| Compound | Space group | Case | Theory | Lowest zone-center optical phonon frequency (negative if imaginary) [cm⁻¹] |
|---|---|---|---|---|
| In3PAsSb | Imm2 | - | DFT-LDA | 38.84 |
| molybdenum selenide (MoSe2) | - | atomically thin sheet, -1.2% uniaxial strain in its plane, at right angles to a shortest lattice vector | DFT-LDA | 170.9 |